DFT results

compound & symmetry & theory & E$_{mix}$ (ref. Mg$_6$GeO$_8$ and Zn$_6$GeO$_8$, both Fm$\bar{3}$m) [meV/atom] \\
\hline
Mg$_2$Zn$_4$GeO$_8$ & I4/mmm & SCAN+rVV10 & -2.572 \\
Mg$_5$ZnGeO$_8$ & Immm & r2SCAN meta-GGA & -1.028 \\